Computed values

With r2SCAN+U shifted to the HSE06 gap, we obtain for Sr12Mn6O23 in P-1, triclinic a computed absorption onset relative to the band gap of 0.16 eV, an absorption threshold for vertical transitions at α = 10 μm⁻¹ of 2.84 eV, a direct absorption coefficient at 589 nm of 1.1 per μm and an ideal solar cell efficiency for a 0.5 μm thick absorber with direct absorption only of 17.8 %.

With r2SCAN+U shifted to the HSE06 gap, we obtain for Li4FePdO6 in C2, monoclinic a computed absorption onset relative to the band gap of 0.19 eV, an absorption threshold for vertical transitions at α = 10 μm⁻¹ of 1.53 eV, a direct absorption coefficient at 589 nm of 1.8 per μm and an ideal solar cell efficiency for a 0.5 μm thick absorber with direct absorption only of 25.7 %.

With r2SCAN shifted to the HSE06 gap, we obtain for Ba3Cu2HgO6 in P4/mmm a computed absorption onset relative to the band gap of 0.94 eV, an absorption threshold for vertical transitions at α = 10 μm⁻¹ of 2.73 eV, a direct absorption coefficient at 589 nm of 0.00 per μm and an ideal solar cell efficiency for a 0.5 μm thick absorber with direct absorption only of 5.2 %.

With r2SCAN+U shifted to the HSE06 gap, we obtain for MnInO3 in P6_3cm, hexagonal a computed absorption onset relative to the band gap of 0.03 eV, an absorption threshold for vertical transitions at α = 10 μm⁻¹ of 3.93 eV, a direct absorption coefficient at 589 nm of 0.00 per μm and an ideal solar cell efficiency for a 0.5 μm thick absorber with direct absorption only of 12.4 %.